First-principles data

With EV93, we obtain for the intermetallic MnAu2Ag6 (001) surface (C2/m, monoclinic) (t_film = 18.1 Å) a spin polarization near the Fermi level of -24.80 % and a maximum local spin moment of 4.061 μB. With HSE06, we obtain for a neutral niobium vacancy (V_{Nb}) in Heusler AlCo2Nb (32-atom supercell) (remark: doubtful) a spin polarization near the Fermi level of -8.90 %. Calculations on Fe substituting for Ti in L12 TiPt3 (Pm-3m) (1 in 8) with optB88-vdW yield a spin polarization near the Fermi level of -20.11 %, a total spin moment ms of the cell of 4.422 μB and a maximum local spin moment of 3.241 μB. With r2SCAN+D3(BJ), we obtain for a ruthenium-for-iridium substitution (Ru_{Ir}) in strontium iridium oxide (Sr5Ir3O12) (P-62m, hexagonal) (sublattice concentration 1/6) a spin polarization near the Fermi level of -7.71 %, a total spin moment ms of the cell of 0.430 μB and a maximum local spin moment of 1.198 μB. With r2SCAN, we obtain for the intermetallic FeCo7 (11-20) surface (P-6m2, hexagonal) (t_film = 3.7 Å) a spin polarization near the Fermi level of -66.13 % and a maximum local spin moment of 3.182 μB. Calculations on the intermetallic UCoAl (10-10) surface (P-62m, hexagonal) (t_film = 11.2 Å) with PBEsol yield a spin polarization near the Fermi level of 50.66 %. With r2SCAN, we obtain for a lutetium-for-molybdenum substitution (Lu_{Mo}) in vanadium molybdenum oxide (VMoO5) (P4/n, tetragonal) (sublattice concentration 1/4) a spin polarization near the Fermi level of 39.72 %, a total spin moment ms of the cell of 0.891 μB and a maximum local spin moment of 0.183 μB. Calculations on the (111) facet of plutonium germanide (PuGe3) (Pm-3m, cubic) (t_film = 9.7 Å) with r2SCAN (remark: not the ground state) yield a spin polarization near the Fermi level of 43.73 % and a maximum local spin moment of 5.061 μB. Calculations on a neutral strontium vacancy (V_{Sr}) (9-fold site) in MnCoLaSr2O7 (I4mm, tetragonal) (48-atom supercell) with BLYP (remark: doubtful) yield a spin polarization near the Fermi level of -40.22 % and a total spin moment ms of the cell of 16.78 μB. With HSE06, we obtain for a thin film exposing the (001) face of intermetallic CrAl12 (thickness t ≈ 8 Å) a spin polarization near the Fermi level of 31.08 % and a maximum local spin moment of 2.954 μB. With LDA, we obtain for the intermetallic FeCo2Ni2 (11-20) surface (R3m, rhombohedral) (t_film = 3.7 Å) (remark: doubtful) a spin polarization near the Fermi level of -78.04 %. With r2SCAN+rVV10, we obtain for the (001) surface of CoCu8 (I4/mmm) (5.3 Å film) a spin polarization near the Fermi level of -8.31 % and a maximum local spin moment of 1.935 μB. With SOGGA, we obtain for a neutral indium vacancy (V_{In}) in intermetallic MnAu5In (P4/mmm, tetragonal) (28-atom supercell) (remark: doubtful) a spin polarization near the Fermi level of -22.75 %. Calculations on Sr substituting for Na in NaCrF6 (Fm-3m) (1 in 4) with r2SCAN (remark: doubtful) yield a spin polarization near the Fermi level of 100 % and a total spin moment ms of the cell of 5 μB. With PBEsol, we obtain for a neutral chromium vacancy (V_{Cr}) in cerium chromium manganese oxide (CeCr4Mn3O12) (Im-3, cubic) (40-atom supercell) (remark: not the ground state; doubtful) a spin polarization near the Fermi level of 82.85 % and a total spin moment ms of the cell of 44 μB. With PBEsol, we obtain for the (101) surface of CaFe2Si2 (I4/mmm) (3.6 Å film) (remark: doubtful) a spin polarization near the Fermi level of -21.44 %. With r2SCAN+rVV10, we obtain for a lead-for-magnesium substitution (Pb_{Mg}) in antiperovskite Co3MgC (sublattice concentration 1/8) a spin polarization near the Fermi level of -22.00 % and a maximum local spin moment of 1.065 μB. Calculations on the (110) surface of Fe6CoPt2Ni (P4mm) (5.8 Å film) with PBEsol (remark: doubtful) yield a spin polarization near the Fermi level of -57.91 %. With HSE06, we obtain for a thin film exposing the (100) face of intermetallic RuRh8 (approximately 8 Å thick, {110} in cubic notation, with nickel replacing the outermost rhodium) a spin polarization near the Fermi level of -22.78 % and a maximum local spin moment of 1.628 μB. With HSEsol, we obtain for a chromium-for-germanium substitution (Cr_{Ge}) in nickel germanide (Ni2Ge) (P63/mmc, hexagonal) (doped with 25% chromium) a spin polarization near the Fermi level of -5.54 % and a maximum local spin moment of 3.117 μB. Calculations on the (11-20) facet of nickel cobalt germanide (NiCo2Ge2) (P-6m2, hexagonal) (t_film = 3.9 Å) with r2SCAN (remark: not the ground state; doubtful) yield a spin polarization near the Fermi level of -4.91 %. Calculations on a neutral platinum vacancy (V_{Pt}) in intermetallic FeIr6Pt (P4/mmm, tetragonal) (32-atom supercell) with HISS (remark: doubtful: the cells may be in different spin or electronic states, so their differences needn't come from the stated change) yield a spin polarization near the Fermi level of -2.62 % and a total spin moment ms of the cell of 18.04 μB. Calculations on Mn substituting for Zr in Zr4Co7Ge6 (Im-3m) (12.5% Mn) with r2SCAN+rVV10 yield a spin polarization near the Fermi level of 20.35 % and a maximum local spin moment of 3.981 μB. With PBEsol, we obtain for an aluminum-for-germanium substitution (Al_{Ge}) (site 2 of 3) in samarium manganese germanide (SmMn6Ge6) (P6/mmm, hexagonal) (sublattice concentration 1/18) (remark: doubtful) a spin polarization near the Fermi level of 54.39 % and a total spin moment ms of the cell of 47.82 μB.